Q: What does SCAN give for CoAuAgIn (space group I-4m2, No. 119) (at 6 GPa)?
A: The calculated bandgap energy is 0.00 eV.